DFT results

| formula | system | functional | remark | result |
|---|---|---|---|---|
| polar o-phase (Pca21) Hf0.5Zr0.5O2 (101) film with 8 layers of metal ions and vacuum on both sides | polarization along the c axis, alternating Hf/Zr layers, coverage of 1 HCl per 37 Å² on each surface | one-shot HSE06 on r²SCAN+rVV10 orbitals and geometries | not checked against measurements; it may have no barrier to the lower form; sensitive to the arrangement of H; only metastable; the k-mesh can miss a band edge | ionisation potential at the positive polar surface 7.11 eV; ionization potential (IP) of the negative polar face 9.05 eV; P+ surface electron affinity 2.64 eV; electron affinity of the negative polar surface 4.57 eV; calculated bandgap energy (counting any surface states) 4.5 eV |
| unsupported (101) nanosheet comprising 6 cationic layers of t-HfO2 (P42/nmc) | indexed on a 3.6 × 3.6 × 5.2 Å cell, with 2 H2O taken up on each face, doped with 2 Gd for Hf and 1 O vacancy per 45 Å² cell, dopants in the second cation layer at the face with the lower vacuum level before doping | r²SCAN+rVV10 | not checked against measurements; sensitive to the arrangement of H; the k-mesh can miss a band edge; 4f levels left out | ionisation potential at the surface with the higher vacuum level before doping 6.92 eV; IE on the side of the slab with the lower vacuum level before doping 5.60 eV; electron affinity at the face with the higher vacuum level before doping 2.80 eV; electron affinity on the side that had the lower vacuum level in the undoped film 1.48 eV; calculated bandgap energy (counting any surface states) 4.1 eV |
| unsupported 6-cation-layer Hf0.5Zr0.5O2 (001) slab cleaved from the monoclinic P21/c phase | alternate Hf and Zr planes, 2×1 cell, no passivation, 2 Lu for Hf and 1 V_O per 53 Å² of cell area, dopants in the innermost layers | r²SCAN+rVV10 | not checked against measurements; the k-mesh can miss a band edge; 4f levels left out | ionisation potential at the surface with the higher vacuum level before doping 7.99 eV; IE on the side of the slab with the lower vacuum level before doping 7.35 eV; electron affinity at the face with the higher vacuum level before doping 3.96 eV; electron affinity on the side that had the lower vacuum level in the undoped film 3.32 eV; calculated bandgap energy (counting any surface states) 4.0 eV |
| polar o-phase (Pca21) HfO2 (111) film with 6 layers of metal ions and vacuum on both sides | polar axis c, with 1 × (OH⁻ added on the positive face and H⁺ added on the negative face), doped with 1 Ti for Hf per 45 Å² cell, dopants in the outermost cation layer at the polarization's negative face | r²SCAN+rVV10 | not checked against measurements; sensitive to the arrangement of H; the k-mesh can miss a band edge | ionisation potential at the positive polar surface 6.52 eV; ionization potential (IP) of the negative polar face 6.07 eV; P+ surface electron affinity 3.60 eV; electron affinity of the negative polar surface 3.16 eV; calculated bandgap energy (counting any surface states) 2.9 eV |
| polar o-phase (Pca21) HfO2 (001) film with 6 layers of metal ions and vacuum on both sides | polar c axis, 2 H2O adsorbed on each surface per 26 Å² cell, surfaces labeled by the as-cut polarization | HSE06 on r²SCAN+rVV10 geometries | not checked against measurements; the film left that phase as it relaxed, and what it became depends on the search; sensitive to the arrangement of H; the k-mesh can miss a band edge | ionisation potential at the positive polar surface 5.57 eV; ionization potential (IP) of the negative polar face 6.03 eV |
| a free-standing (0001) film of 7 cation layers cut from wurtzite (P63mc) AlN | 2×2 cell, with 3 × (OH⁻ added on the positive face and H⁺ added on the negative face), doped with 1 Lu for Al per 33 Å² cell, dopants in the outermost cation layer at the polarization's negative face | r²SCAN+rVV10 | not checked against measurements; sensitive to the arrangement of H; the k-mesh can miss a band edge; 4f levels left out | ionisation potential at the positive polar surface 5.37 eV; ionization potential (IP) of the negative polar face 3.81 eV; P+ surface electron affinity 2.45 eV; electron affinity of the negative polar surface 0.89 eV; calculated bandgap energy (counting any surface states) 2.9 eV |
| freestanding Ga2O3 membrane with (100) faces and 6 cation layers, taken from the β polymorph (C2/m) | indexed on a 12.2 × 3.0 × 5.8 Å cell, 2×1 cell, bare, doped with 2 N for O and 1 O vacancy per 35 Å² cell, dopants in the outermost cation layer | one-shot HSE06 on r²SCAN+rVV10 orbitals and geometries | not checked against measurements; the k-mesh can miss a band edge | ionization potential (IP) at the face nearest the dopants 7.25 eV; E_vac − E_VBM at the far surface 6.48 eV; surface electron affinity on the side of the slab closer to the dopants 4.83 eV; electron affinity (E_vac − EC), far face 4.05 eV; calculated bandgap energy (counting any surface states) 2.4 eV |
| (100)-cut slab of B1-GaN (Fm-3m) with 8 cationic layers and vacuum on both sides | 3 adsorbed H2O per face in a 2×2 cell (36 Å²) | one-shot HSE06 on r²SCAN+rVV10 orbitals and geometries | this method missed its lab check; it may have no barrier to the lower form; sensitive to the arrangement of H; only metastable; the k-mesh can miss a band edge | ionization energy from the bulk VBM averaged over both surfaces 5.28 eV |